Calculated properties

crystal & case & functional & remark & result \\
\hline
hydroxylated rutile-SnO2(110) carrying 4.7 terminal OH nm⁻² and 4.7 bridging OH nm⁻² & reaction O-H* + Ti(NMe2)4 → O-Ti(NMe2)3* + HNMe2 (first ligand exchange), 1.29 nm² cell & rev-vdW-DF2//r²SCAN+rVV10 & r2SCAN+rVV10 missed its lab check on barriers; no saddle was found; sensitive to the slab's thickness; the barrier from the intact adsorbed state is unknown; the path ends above the lowest product, and the step's own rise may be far lower & effective energy barrier including the desorption step (largest climb from any state to any later state) 0.62 eV \\
hydroxyl-terminated wurtzite ZnO(0001) with bridging OH at a surface density of 5.6 nm⁻² & surface O atom (bonded to 2 Zn, and to Ga of the adsorbate; 0.2 Å above the adsorbate-free surface's top heavy atom) beside the adsorbed product of the step O-GaMe2* + H2O → O-GaMe(OH)* + CH4 (earlier: GaMe3 binds at O-H and loses Me as CH4), coverage 0.92 per nm² & PBEsol ΔSCF on r²SCAN+rVV10 geometries & its lab check passed, but had no case like this; the slab has an unscreened polarization field; the slab's own field lowers the top's lines by roughly 0.2 eV against the substrate's; the product may have lower forms & O 1s BE (vs. E_vac of the adsorbate-free surface, one-point calibration to experiment) 532.79 eV; ΔBE(O 1s) vs. the substrate peak -0.73 eV \\